r2SCAN-D4//PBE0-D3(BJ) predicts that the gas-phase reaction Zr(iPr)(OMe)3 → Zr(OMe)3 + iPr (remark: not checked against measurements) has a bond dissociation enthalpy at 298 K of 232.8 kJ/mol.